Computed values

| Crystal | Method | Remark | VBO (bottom layer − the top layer) [eV] |
|---|---|---|---|
| PtS2 on WS2 | r2SCAN+rVV10 with HSE06 band edges | this method failed a lab check: barrier for holes | 1.030 |
| SnSe2 on ZrSe2 | r2SCAN+rVV10 with HSE06 band edges | this method failed a lab check: barrier for holes | 0.525 |
| PtSe2/SnS van der Waals heterostructure | r2SCAN+rVV10 with HSE06 band edges | this method failed a lab check: barrier for holes | 0.508 |
| ZrSe2/PtSTe van der Waals heterostructure | r2SCAN+rVV10 with HSE06 band edges | unreliable, as it has next to no gap; this method failed a lab check: barrier for holes | 0.801 |
| Mo0.5W0.5Se2/MgAl2Se4 van der Waals heterostructure | r2SCAN+rVV10 with HSE06 band edges | this method failed a lab check: barrier for holes | 0.034 |
| ZnPS3/arsenene van der Waals heterostructure | r2SCAN+rVV10 with HSE06 band edges | this method failed a lab check: barrier for holes | 1.148 |
| HfS3/HfS2 van der Waals heterostructure | r2SCAN+rVV10 with HSE06 band edges | this method failed a lab check: barrier for holes | -0.301 |
| CdPSe3/In2Se3-oct van der Waals heterostructure | r2SCAN+rVV10 with HSE06 band edges | this method failed a lab check: barrier for holes | -0.627 |